First-principles data

According to HSE06 hybrid DFT, Cd2MnO3 (P63mc) (remark: not the ground state) has an enthalpy of formation of -1.29 eV atom⁻¹.

According to DFT (PBEsol), monoclinic Bi2Sc6SbS3 (C2/m) has an enthalpy of formation of -1.37 eV atom⁻¹.

At the r2SCAN+D3(BJ) level, Ge3SSe5 (P3m1) shows an enthalpy of formation of -0.19 eV atom⁻¹.

At the HSE06 hybrid DFT level, tetragonal MoW2VSi8 (P4/mmm) shows an enthalpy of formation of -0.44 eV atom⁻¹.

At the r2SCAN+rVV10 level, tetragonal AgCu3 (I4/mmm) shows an enthalpy of formation of 0.10 eV atom⁻¹.

According to DFT (PBEsol), tetragonal Al6P2As3Sb (P-4m2) has an enthalpy of formation of -0.40 eV atom⁻¹.

According to PET-MAD-S 1.6+D3(BJ) (machine-learned potential), tetragonal ordered Li3Sb0.5As0.5 (P4/nmm) (2 + 2 superlattice) has an enthalpy of formation of -0.80 eV atom⁻¹.

According to r2SCAN meta-GGA, tetragonal LiSrN (I4mm) has an enthalpy of formation of -0.12 eV atom⁻¹.

According to MS0, orthorhombic Ga4N3As (Pmm2) has an enthalpy of formation of -0.24 eV atom⁻¹.

At the r2SCAN meta-GGA level, ZrZnAg (P4/nmm) shows an enthalpy of formation of -0.12 eV atom⁻¹.

At the r2SCAN+D3(BJ) level, trigonal SnHf4S6Se4 (P3m1) shows an enthalpy of formation of -1.51 eV atom⁻¹.

At the SOGGA11 level, triclinic AuIn3O6 (P-1) (remark: doubtful: it includes the strain energy of another functional's geometry) shows an enthalpy of formation of -0.80 eV atom⁻¹.

At the r2SCAN meta-GGA level, LiYOS (P4/nmm) shows an enthalpy of formation of -2.75 eV atom⁻¹.

At the OFR2 level, Hg3SeTe2 (P3m1) shows an enthalpy of formation of -0.17 eV atom⁻¹.

At the TPSS level, MgSiAs2 (Cm) (remark: doubtful: it includes the strain energy of another functional's geometry) shows an enthalpy of formation of -0.28 eV atom⁻¹.

At the LAK level, tetragonal Cd3BeTe4 (I-42m) shows an enthalpy of formation of -0.54 eV atom⁻¹.

According to r2SCAN+D3(BJ), orthorhombic ordered Ga0.25Al0.25In0.5P0.25As0.75 (Pmm2) (remark: doubtful: it includes the strain energy of another functional's geometry) has an enthalpy of formation of -0.43 eV atom⁻¹.

According to r2SCAN meta-GGA, rhombohedral YMg2SbO6 (R-3) has an enthalpy of formation of -2.74 eV atom⁻¹.

At the rev-vdW-DF2 level, trigonal ordered Cd2PbS0.5Se2.5 (P3m1) (remark: doubtful: it includes the strain energy of another functional's geometry) shows an enthalpy of formation of -0.49 eV atom⁻¹.

According to BLYP, K2HfH6 (P-62m) has an enthalpy of formation of -0.37 eV atom⁻¹.

At the DFT-LDA level, cubic Sn2Sc6O (Fm-3m) shows an enthalpy of formation of -1.21 eV atom⁻¹.

At the r2SCAN+SOC level, rhombohedral Al5N2As3 (R3m) shows an enthalpy of formation of -0.57 eV atom⁻¹.

At the r2SCAN+D3(BJ)-ATM level, α-Ga4GeO8 (remark: doubtful: it includes the strain energy of another functional's geometry) shows an enthalpy of formation of -2.05 eV atom⁻¹.

According to HSE06+D3(BJ), trigonal SbAs5P6 (P31m) (remark: doubtful: it relaxed to a cell whose proportions differ from the given one's by over 8%) has an enthalpy of formation of 0.13 eV atom⁻¹.

At the r2SCAN meta-GGA level, orthorhombic Pt4MoV (Pmmm) shows an enthalpy of formation of -0.49 eV atom⁻¹.

At the HSE06 hybrid DFT level, Ta4Au (Fmmm) shows an enthalpy of formation of -0.05 eV atom⁻¹.

According to PET-OMat-S (machine-learned potential), tetragonal Al5CoNbTi (P4/mmm) has an enthalpy of formation of -0.30 eV atom⁻¹.

At the DFT (PBEsol) level, orthorhombic GaCuSSe (I212121) shows an enthalpy of formation of -0.53 eV atom⁻¹.

At the r2SCAN+rVV10+SOC level, AgRhGeS4 (Imma) (remark: doubtful: it includes the strain energy of another functional's geometry) shows an enthalpy of formation of -0.55 eV atom⁻¹.

At the DFT-LDA level, rhombohedral Y2GeS (R-3m) shows an enthalpy of formation of -1.64 eV atom⁻¹.

According to HSE06 hybrid DFT, cubic AlCuYCa (F-43m) has an enthalpy of formation of -0.22 eV atom⁻¹.

At the HSE06 hybrid DFT level, orthorhombic CdGeAsP (I212121) shows an enthalpy of formation of -0.16 eV atom⁻¹.